formula  case  theory  remark  transition-state interatomic distance of the As–Si bond made in the reaction [angstrom]  transition-state interatomic distance of the H–Si bond made in the reaction [angstrom]  TS bond length of the As–H bond that is cleaved [angstrom]  lower bound on the size of the imaginary frequency along the reaction coordinate at the TS [cm⁻¹]
H-terminated Si(111) except at the reaction site  reaction AsH3(g) → AsH2* + H* (dissociative adsorption) at two neighbouring top atoms (bare Si and bare Si), 1.15 nm² cell  r2SCAN+rVV10  -  2.40  2.48  1.55  46
adsorbate-free Si$_{0.25}$Ge$_{0.75}$(001)-(2×1)  reaction AsH3(g) → AsH2* + H* (dissociative adsorption) at the two atoms of one dimer (bare Si and bare Si), 2.51 nm² cell  r2SCAN+rVV10  one random arrangement of the alloy  2.40  2.15  1.64  829